Q: What does rev-vdW-DF2//r2SCAN+rVV10 give for the reaction Ru(tmm)(CO)2* + H2 → RuH(CO)2(tmm·H)* (and then RuC6H8O2 leaves to the gas) on amorphous HfO2 with 6.7 OH per nm², carrying the product of Ru(tmm)(CO)3 → Ru(tmm)(CO)2* + CO (1.19 nm² periodic slab model) (remark: not checked against measurements; one patch of a glass that a learned potential made)?
A: The activation barrier (from the adsorbed state) is 0.71 eV, the transition-state energy (relative to the separated reactants) is 0.59 eV, the reaction energy (from the separated reactants to the adsorbed products, with the surface annealed) is -0.64 eV, the reaction energy (from the separated reactants to the separated products, with the surface annealed) is 0.01 eV and the desorption energy of the gaseous product is 0.65 eV.

Q: What does ωB97M-V//r2SCAN+rVV10 give for the reaction N-H* + HfCp(NMe2)3 → N-Hf(NMe2)3* + CpH (HfCp(NMe2)3 = (cyclopentadienyl)tris(dimethylamido)hafnium) on α-cristobalite SiO2(101) with 4.9 NH2 per nm² (1.63 nm² cell) (remark: r2SCAN+rVV10 missed its lab check on barriers; a higher saddle may lie on the way; a lower path may exist; the slab has a lower form; the surface is metastable, as it has a lower form)?
A: The activation barrier (from the adsorbed state) is 1.93 eV and the transition-state energy (relative to the separated reactants) is 0.95 eV.

Q: What does RPBE//r2SCAN+rVV10 give for the reaction C4H11O3Si* + H2 → Si(nBu)(OH)3 + H* at a full inhibitor layer of butyltrihydroxysilane (bound by Si(nBu)(OH)3 → SiC4H11O3* + ½ H2; 5.6 per nm²) on bare TiN(100) (1.78 nm² cell) (remark: r2SCAN+rVV10 missed its lab check on layers' densities and losses; a higher saddle may lie on the way)?
A: The activation barrier (from the adsorbed state) is 3.08 eV and the transition-state energy (relative to the separated reactants) is 3.08 eV.